{"formula": "reduced-density amorphous InGaZnO4 (ρ = 5.53 g cm⁻³)", "case": "O atom (bonded to 1 In, 1 Ga and 1 Zn at 1.85 to 2.10 Å), defect-free, quenched sample 5", "xc": "r²SCAN with semicore states", "remark": "such values missed their lab check; a learned potential made the glass", "NQCC C_Q for ¹⁷O [MHz]": 6.82}